Simulation summary

Cd4HgTe5 [Imm2, no. 44] by DFT (PBEsol) -> incompressibility 41 GPa
Sn2Si3Ge5 [R3m, no. 160] by DFT-LDA -> incompressibility 70 GPa
MgCd7S8 [P3m1, no. 156] by PET-OMat-S (machine-learned potential) -> incompressibility 53 GPa
Ca2ZnNi2 [Immm, no. 71] by DFT (PBEsol) -> incompressibility 67 GPa
FeNi2Ag [R-3m, no. 166] by EAM (force field) -> incompressibility 125 GPa
CdZn3O4 [Amm2, no. 38] by DFT (PBEsol) -> incompressibility 120 GPa
Ca2Mg2Si3Ge3 [Pm, no. 6] by PET-OMAD-S (machine-learned potential) -> incompressibility 48 GPa
HfZrAu2 [Pmmm, no. 47] by HSE06 hybrid DFT -> incompressibility 139 GPa
La2CuGa [Pmm2, no. 25] by PET-OMat-S (machine-learned potential) -> incompressibility 42 GPa
Ca3Mg3In2 [P-62m, no. 189] by PET-OMAD-S (machine-learned potential) -> incompressibility 30 GPa
Ag2InScO4 [P-3m1, no. 164] by MACE-MPA-0+D3(BJ) (machine-learned potential) -> incompressibility 113 GPa
TiRuIrPt [Pmmm] by DFT (PBEsol) -> incompressibility 294 GPa
Cs2LiIrCl6 [Fm-3m, no. 225] by HSE12s -> incompressibility 23 GPa
CuSnBi [P63mc, no. 186] by optB88-vdW -> incompressibility 49 GPa
ZnGa2ZrN4 [I-4] by PBEsol0 -> incompressibility 184 GPa
BaMgAsH [P4/nmm, no. 129] by r2SCAN meta-GGA -> incompressibility 40 GPa